Q: What does HSE06 give for rhombohedral lithium lutetium oxide LiLuO2 (R-3m, No. 166)?
A: The formation energy is -2.92 eV per atom.

Task: estimate the r2SCAN result for tetragonal tungsten phosphide W3P (I-4, No. 82).
Answer: formation energy -0.11 eV per atom

Task: estimate the r²SCAN+D4 result for WAsOF7 (P1).
Answer: formation energy -2.58 eV per atom

Task: estimate the r²SCAN+U result for orthorhombic La3Mn2As2F7 (Imm2, No. 44).
Answer: formation energy -3.18 eV per atom

Q: What does r2SCAN give for Cs4CuO4 (C2/m)?
A: The formation energy is -1.09 eV per atom.

Task: estimate the vdW-DF3-opt2 result for LiCu2AlP2 (Ibam).
Answer: formation energy -0.30 eV per atom

Task: estimate the r2SCAN result for tetragonal ZrNi4Al8 intermetallic (I4/mmm, No. 139).
Answer: formation energy -0.47 eV per atom

Q: What does r²SCAN+rVV10 give for MgZr2N (P-3m1)?
A: The formation energy is -0.97 eV per atom.

Q: What does r²SCAN+U give for triclinic lithium chromium oxide Li3Cr2O5 (P1, No. 1)?
A: The formation energy is -2.29 eV per atom.

Q: What does r2SCAN give for Zr3Nb2GaAl3 (P63/mcm)?
A: The formation energy is -0.48 eV per atom.

Task: estimate the r²SCAN+U result for monoclinic lithium iron fluoride Li2FeF5 (C2/c, No. 15).
Answer: formation energy -2.91 eV per atom

Q: What does r²SCAN+rVV10 give for monoclinic YNI (P21/c, No. 14)?
A: The formation energy is -1.54 eV per atom.